Sr2PdCoSi2 (P-4m2, #115) / PBEsol+SOC / computed E_g: 0.00 eV
MgHg2Zn3Te6 (Pmm2), at 1 GPa / HSE / maximum distance from Te to its first-shell neighbors: 2.805 Å / ΔV/V: -2.177 %
MnPd (P4/mmm, #123), +2% biaxial strain in the (001) plane / EV93 (remark: not the ground state) / density of states within about 0.2 eV of the Fermi energy: 0.426 states/eV per atom / Fermi velocity averaged over the Fermi surface: 6.176 10⁵ m/s / spin polarisation near the Fermi level: -38.34 % / maximum local spin moment: 3.969 μ_B; vs experiment: unstrained MnPd (CuAuI type, P4/mmm): ordered moment = 4.4 μB (for Mn, 298 K, neutron diffraction)
YTiVIr2 (I-4m2, #119) / PET-OMAD-S (machine-learned potential) (remark: without LO-TO splitting) / highest optical phonon frequency at Γ: 303 cm⁻¹
CaBeNH (P3m1, #156) / r²SCAN / atomic volume: 10.2 Å3/atom
Bi3InS6 (R3m) / r²SCAN+D3(BJ) / computed E_g^dir: 1.191 eV
CaPdAs (P-6m2, #187) / PET-MAD-S 1.6 (machine-learned potential) / single-crystal elastic constant C44: 28.69 GPa / VRH Poisson's ratio: 0.336 / v_L (polycrystal): 3.981 km/s / polycrystalline transverse sound velocity: 1.979 km/s / elastic Debye temperature θ_D: 239.6 K
ordered SrMg0.5Hg1.5 (Cm, #8) / HSE / computed E_g: 0.00 eV